gas-phase dissociation YEt2(NH2) → YEt2 + NH2; B2GP-PLYP-D3(BJ)//ωB97X-D3(BJ) (remark: not checked against measurements); ΔE_diss(0 K) 4.29 eV
gas-phase dissociation VEt4 → VEt3 + C2H5; r²SCAN-D4//ωB97X-D3(BJ) (remark: not checked against measurements); ΔE_diss(0 K) 1.97 eV
gas-phase dissociation Mg(EtCp)(OH) → Mg(EtCp) + OH; ωB97M-V//ωB97X-D3(BJ) (remark: not checked against measurements); ΔE_diss(0 K) 4.73 eV
the gas-phase dissociation SeMe(NHtBu) → SeMe + NHtBu; ωB97M-V//ωB97X-D3(BJ) (remark: not checked against measurements); ΔE_diss(0 K) 2.26 eV
gas-phase dissociation NiMe2(tmeda) → NiMe2 + tmeda, tmeda: tetramethylethylenediamine; B2GP-PLYP-D3(BJ)//ωB97X-D3(BJ) (remark: not checked against measurements; a ground state's spin is unsure); ΔE_diss(0 K) 2.33 eV
gas-phase loss of an O atom from WOCl4(py), giving WCl4(py), py: pyridine; PBE0-D3(BJ)//ωB97X-D3(BJ) (remark: not checked against measurements); ΔE_diss(0 K) 5.62 eV
the gas-phase dissociation Ti(GeH3)(NMe2)3 → Ti(NMe2)3 + GeH3; B2GP-PLYP-D3(BJ)//ωB97X-D3(BJ) (remark: not checked against measurements); ΔE_diss(0 K) 2.84 eV
Mn(NH2)(CO)3 → Mn(CO)3 + NH2 (gas phase); ωB97M-V//ωB97X-D3(BJ) (remark: not checked against measurements; unsure, as CCSD(T) disagrees; the double hybrid and the other functionals disagree); ΔE_diss(0 K) 3.29 eV
the gas-phase dissociation AsMe2(OtBu) → AsMe2 + OtBu; r²SCAN-D4//ωB97X-D3(BJ) (remark: not checked against measurements); ΔE_diss(0 K) 2.91 eV
gas-phase dissociation ScH(iPr)2 → Sc(iPr)2 + H; PBE0-D3(BJ)//ωB97X-D3(BJ) (remark: not checked against measurements); ΔE_diss(0 K) 3.14 eV
gas-phase dissociation SnH3(NHtBu) → SnH3 + NHtBu; CCSD(T)//ωB97X-D3(BJ) (remark: not checked against measurements); ΔE_diss(0 K) 2.96 eV